Computed values

## initially bare amorphous InGaZnO4, after replacing 6.0 O per nm² by 2 Cl each, 1.16 nm² cell
r2SCAN+rVV10 results
remark: a rebuilt layer, which a real surface needn't reach; one patch of a glass that a learned potential made
average Bader charge, before surface modification, on surface Ga atoms that receive 1 added Cl: 1.91 e
avg. Bader partial charge, surface Ga carrying 1 added Cl, after modification: 1.85 e
avg. Ga-O back bond length, surface before modification, intact bonds, surface Ga with 1 added Cl: 1.878 Å
mean Ga–O back-bond length after modification, intact back bonds of surface Ga bonded to 1 added Cl: 1.866 Å

## H-capped silicon (100)-(2×1) surface, one H on each atom of the dimers, reaction Si-H* + EtOH → Si-OEt* + H2 (EtOH = ethanol), in-plane cell area 1.18 nm²
r2SCAN+rVV10 results
remark: not checked against measurements
energy of the adsorbed products relative to the separated reactants: -0.86 eV
ΔE, separated reactants → separated products: -0.81 eV
byproduct desorption energy, E$_{des}$: 0.05 eV

## tetragonal (P42/nmc) ZrO2 with Y on 12.5% of the cation sites, Ce on 6.25% of the cation sites and compensating vacancies on 3.12% of the O sites, stress-free, one quasi-random Zr26Y4Ce2O62 cell
PBEsol results
remark: the same calculation in r2SCAN+rVV10 missed its lab check; the tetragonal cell is distorted, and is tetragonal only on average
ε$_{r}$^S (static, mean): 34.5
lowest principal static dielectric constant at constant strain: 27.7
middle eigenvalue of the static dielectric tensor at fixed strain: 35.0
ε$_{max}$^S (static, largest principal value): 41.0

## RhCl(PF₃)₂* dissociation into RhCl(PF₃)* and PF₃* on Si-precovered Rh(111) (10.2 Si/nm²), 1.57 nm² cell
RPBE//rev-vdW-DF2 results
remark: an adsorbed state may be short-lived; it may split as it lands; the surface itself rearranges; only an estimate, as no saddle converged
forward activation barrier from the adsorbed reactant: 0.74 eV

## removal of one fluorine atom from an isolated (CF$_{3}$CO)$_{2}$O molecule to leave CF$_{3}$C(O)OC(O)CF$_{2}$, parent molecule: trifluoroacetic anhydride
r2SCAN-D4//ωB97X-D3(BJ) results
remark: not checked against measurements
bond strength (BDE, 0 K): 4.68 eV

## gas-phase EI fragmentation pathway GaH$_{2}$(NH$_{3}$) + e⁻ → GaH(NH$_{3}$) + H⁺ + 2e⁻
B2GP-PLYP-D3(BJ)//ωB97X-D3(BJ) results
remark: not checked against measurements
thermochemical threshold at 0 K: 15.51 eV

## pyrite CuTe$_{2}$, relaxed using the r2SCAN functional
LAK + Boltzmann transport with a constant relaxation time results
remark: the same calculation in r2SCAN missed its lab check on Hall coefficients for a constant mean free path
ordinary Hall effect (OHE) coefficient at 295 K (weak field, negative for electrons): 1.85 ×10⁻¹⁰ m³/C

## the reaction MoOCl* → MoCl* + O* on Mo(110)
r2SCAN+rVV10//rev-vdW-DF2 results
remark: this method puts whole depositions too far uphill
energy change of the surface reaction, each species adsorbed on its own: -0.01 eV

## α-Si$_{3}$N$_{4}$, Re-for-Si substitution ($\mathrm{Re_{Si}}$), substitutional on Wyckoff letter c (multiplicity 6), nitrogen coordination number 4, mean neighbour distance 1.74 Å
DD-RSH-CAM results
spectral width of the emission at room temperature (e⁻ capture, initial q = +1): 0.64 eV

## Ir_Cu substitutional defect in amorphous Cu$_{50}$Ta$_{50}$, mean of the per-site values
RPBE on r2SCAN geometries results
remark: not checked against measurements; a learned potential made the glass; only 2 sites gave a value
site-substitution energy against elemental bulk Ir and Cu: -1.29 eV

## aqueous conversion of HSO3⁻ (singlet, protonated at O) to HSO3⁻ (singlet, protonated at S), ligand, in any protonation state: sulfite
r2SCAN-D4/SMD//B3LYP-D4 with no outer waters results
remark: not checked against measurements
standard Gibbs energy change (ΔG°, 25 °C): -10.5 kJ mol⁻¹

## Be/F co-substituted anatase TiO$_{2}$ with 1 Be on the Ti sublattice and 2 F on the O sublattice per 16 f.u., most favorable arrangement found, P1 symmetry, no external stress, a ≤ b in the ideal anatase frame
r2SCAN+rVV10 results
remark: not checked against measurements; the cell is polar, so this may be a frozen ferroelectric's response; includes local shifts around the defects
formal-charge ionic polarization: 4.7 μC/cm²

## gas-phase reaction Hf(NMe2)3(NEt2) → HfH(NMe2)3 + EtN=CHMe
ωB97M-V//PBE0-D3(BJ) results
remark: not checked against measurements; the saddle lies below the separated products
enthalpy of activation at 298 K (one step): 153.5 kJ mol⁻¹
one-step Gibbs energy of the transition state relative to the reactants at 298 K and 1 bar: 158 kJ mol⁻¹
one-step Gibbs energy of the transition state relative to the reactants at 500 K and 1 bar: 160 kJ mol⁻¹
one-step Gibbs energy of the transition state relative to the reactants at 700 K and 1 bar: 161 kJ mol⁻¹

## amorphous In-Ga oxide (In:Ga = 2:1), O atom (bonded to 3 In and 1 Ga; 3.75 Å from the defect) at interstitial H (charge +1; as a hydroxyl; nearest metals Ga at 2.4 Å, In at 2.7 Å, Ga at 2.8 Å, Ga at 3.0 Å and In at 3.2 Å)
r2SCAN results
remark: such values missed their lab check; a learned potential made the glass
NQCC C_Q for ¹⁷O: 2.36 MHz
asymmetry parameter η of the electric field gradient tensor: 0.55

## excess Mg atom in non-crystalline AlN, q = +2, E$_{F}$ = E$_{g}$/2 above the VBM, average of the lowest-energy sites of all cells
r2SCAN+rVV10 on r2SCAN geometries results
remark: not checked against measurements; a learned potential made the glass; the glass settled further in some cells
dissolution energy relative to bulk Mg: -0.03 eV
incorporation energy relative to an isolated Mg atom: -1.84 eV

## Pca21-phase HfO$_{2}$ doped with 6.25% La and 6.25% Y (cation-site basis) and containing 3.12% compensating O vacancies (O-site basis), stress-free, Hf$_{28}$La$_{2}$Y$_{2}$O$_{62}$ SQS supercell, one configuration
r2SCAN+rVV10 results
unit-cell volume per cation site: 34.17 Å^3
mean polar shift of the anions from ideal fluorite positions: 0.227 Å

## N dangling bond (back-bonded to two Si atoms) with added H near the Si$_{3}$N$_{4}$/Si(001) interface, 4.2 Å deep in a-Si$_{3}$N$_{4}$, measured from interface 2
r2SCAN results
remark: one site in one model; a lower structure may be missing; not checked against measurements
binding energy (positive if bound) relative to interstitial H 4.3 Å into the amorphous Si3N4 (Fermi level at the VBM of Si): 1.69 eV
binding energy (positive if bound) relative to interstitial H 4.3 Å into the amorphous Si3N4 (Fermi level at mid-gap of Si): 1.69 eV
binding energy (positive if bound) relative to interstitial H 4.3 Å into the amorphous Si3N4 (Fermi level at the CBM of Si): 1.58 eV

## gaseous HfCp(NH2), name: amido(cyclopentadienyl)hafnium
PBE0-D3(BJ)//ωB97X-D3(BJ) results
remark: not checked against measurements
vertical ionization energy: 6.19 eV
adiabatic ionization energy: 5.84 eV
vertical electron affinity: 0.25 eV
electron affinity (adiabatic): 0.30 eV
vertical detachment energy of the anion: 0.30 eV

## V_O defect in amorphous In$_{2}$O$_{3}$, simulation cell of 180 atoms, sample ID 6
HSE06 (relaxed in HSE06) results
remark: a learned potential made the glass; not checked against measurements; the RPA puts such levels lower in energy; corrected for the glass's own relaxation
CTL (+2/0) depth from the CBM, most stable site at each charge: -0.57 eV

## SiMe3Cl adsorbed on fluorinated bixbyite Y2O3(111), with 3.1 bridging F per nm², 0.52 intact molecules per nm²
r2SCAN+rVV10 results
remark: at best metastable, as a reacted form is lower in r2SCAN+rVV10
E$_{def}$(surface): 0.09 eV
distortion energy of the adsorbate, E$_{dist}$,ads: 0.06 eV
E$_{int}$ between the deformed adsorbate and surface: -1.07 eV
E$_{c}$^nl contribution to E$_{ads}$: -0.34 eV

## cleavage of hydrogen from surface-bound CH$_{2}$OH, with HCHO and H both staying adsorbed, on C54-TiSi$_{2}$(111) terminated by silicon
harmonic transition-state theory on rev-vdW-DF2 results
remark: this method missed its lab check on barriers
log10 k$_{fwd}$ (s⁻¹) at 200 °C: 6.6
log10 k$_{fwd}$ (s⁻¹) at 300 °C: 7.6
log10 k$_{fwd}$ (s⁻¹) at 400 °C: 8.3
log10(k$_{rev}$/s⁻¹) at 300 °C, per site at unit coverages: 2.0

## H$_{2}$ adsorption complex on clean W(110), coverage 0.88 per nm², reacted: split into 2 × H (on W), 1 H-H bond opened
RPBE results
remark: the same calculation in r2SCAN+rVV10 missed its lab check; other products may be lower
adsorption energy of the reacted state relative to the gas-phase molecule (negative if exothermic): -1.28 eV

## bare Cu(111), reaction [C4H9S]* + Ru(dmbd)(CO)3 → [C4H9S]Ru(dmbd)(CO)2* + CO (Ru(dmbd)(CO)3 = tricarbonyl(2,3-dimethylbutadiene)ruthenium) at a full inhibitor layer of butanethiol (bound by BuSH → C4H9S* + ½ H2; 6.1 per nm²), 1.48 nm² cell, gas at 10 Pa
transition-state theory on r2SCAN+rVV10 results
remark: not checked against measurements; from a constrained structure, not a true saddle; with estimated vibrations
log10 of the prefactor of the reaction from the adsorbed state in s⁻¹ at 250 °C: 11.1
log10(k/s⁻¹) from the adsorbed state at 250 °C: -61.8

## Ti(NH)F$_{4}$(a) → TiF$_{4}$(a) + NH(a), TiN(100), N/Ti termination
harmonic transition-state theory on RPBE//rev-vdW-DF2 results
remark: the barrier may be too low, as DFT didn't follow the whole path
log10 k$_{fwd}$ (s⁻¹) at 200 °C: -10.7
log10 k$_{fwd}$ (s⁻¹) at 300 °C: -6.6
log10 k$_{fwd}$ (s⁻¹) at 400 °C: -3.7
log10(k$_{rev}$/s⁻¹) at 300 °C, per site at unit coverages: 0.3

## pair of neutral Ru and Cs atoms in vacuum, lowest-energy spin-unrestricted solution found
scalar-relativistic r2SCAN results
⟨S^2⟩ at 1.4 Å separation: 0.75
⟨S^2⟩ at 1.5 Å separation: 0.75
⟨S^2⟩ at 1.6 Å separation: 0.75
⟨S^2⟩ at 1.8 Å separation: 0.75
⟨S^2⟩ at 2 Å separation: 0.76
⟨S^2⟩ at 2.2 Å separation: 0.79

## gas-phase reaction Co(EtCp)2 → Co + [CH3][CH2][C]1[CH][CH][CH][CH]1[CH]1[CH][CH][CH][C]1[CH2][CH3]
r2SCAN+rVV10//PBE0-D3(BJ) results
remark: not checked against measurements; a ground state's spin is unsure
ΔH_298K of reaction: 491.1 kJ mol⁻¹

## 2×1-reconstructed Si(001) with rebonded SB steps, otherwise H-terminated, reaction AsH3(g) → AsH2* + H* (dissociative adsorption) at two neighbouring rebonded atoms at a step's foot (bare Ge and bare Ge), in-plane supercell area 4.73 nm²
transition-state theory on RPBE//r2SCAN+rVV10 results
remark: r2SCAN+rVV10 missed its lab check on barriers
log k (base 10, s⁻¹) referenced to the adsorbed state, T = 400 °C: 11.0
log k (base 10, s⁻¹) referenced to the adsorbed state, T = 600 °C: 11.2
log k (base 10, s⁻¹) referenced to the adsorbed state, T = 800 °C: 11.4

## clean (0001) facet of Ru, reaction Ru(tmm)(CO)3 → Ru(tmm)(CO)2* + CO* (Ru(tmm)(CO)3 = tricarbonyl(trimethylenemethane)ruthenium) at a full inhibitor layer of 3-hexyne (bound by hexyne → C6H9* + ½ H2; 3.2 per nm²), less one molecule per cell,, in-plane cell area 1.57 nm²
r2SCAN+rVV10 results
remark: not checked against measurements; the inhibitors move aside, over an unknown barrier
energy of the adsorbed products relative to the separated reactants: -2.25 eV

## wz-AlN with a cation-site Lu concentration of 8.33%, (0001) film, -3% biaxial strain, one Al$_{44}$Lu$_{4}$N$_{48}$ SQS
r2SCAN+rVV10 results
remark: this method missed its lab check
ε∞ (E ⊥ c): 4.38
ε$_{∞}$ parallel to c: 4.61

## cyclo-[CH$_{2}$CH$_{2}$CHCHCH] on Si-terminated Mo$_{5}$Si$_{3}$(110)
rev-vdW-DF2 results
q$_{ads}$ (Bader): -1.48 e
work function shift on adsorption at 1 adsorbate per 1.01 nm²: -0.47 eV
highest harmonic wavenumber of the adsorbate: 2979 cm^-1

## anatase TiO2 with 4 Hf for Ti in 8 formula units, one quasi-random cell, stress-free, space group P21, the ideal anatase cell's axes a ≤ b
LDA results
remark: not checked against measurements; includes local shifts around the defects
average polar shift of Ti in the a direction: 0.012 Å
average b-axis polar displacement of titanium atoms: 0.012 Å
mean Ti polar displacement along the c axis: 0.000 Å

## reaction BrNO⁺(g) → NBr(g) + O⁺(g)
ωB97M-V//ωB97X-D3(BJ) results
remark: not checked against measurements
dissociation energy at 0 K: 9.42 eV